We ran DFT (r2SCAN) on dissolved Hf in OsAl (Pm-3m) (rich limits set by the pure elements or spontaneous vacancies, ignoring other compounds) (remark: this method missed its lab check; this route is in doubt) and found that its equilibrium Ea for Os-vacancy-assisted diffusion from the ground-state site, Os-rich is 5.65 eV and its Q (V_Os mechanism, equilibrium, Al-rich, from the most stable site) is 3.36 eV.